Calculated properties

compound & space group & case & functional & result \\
\hline
TaNbNi$_{2}$Si$_{2}$ & Pmn2$_{1}$ & external pressure of 4 GPa & HSE06 & density of states within about 0.4 eV of the Fermi level 0.390 states/eV per atom \\
Ca4Co3Ir3Pb2 & R-3m & +1% biaxial strain in the (0001) plane & r2SCAN & density of states within about 0.4 eV of the Fermi level 0.698 states/eV per atom; spin polarisation near the Fermi level -22.49 %; largest spin moment on one atom 1.848 μB; energy relative to the unstrained cell 2.082 meV/atom; mean in-plane stress, positive in tension 1.738 GPa \\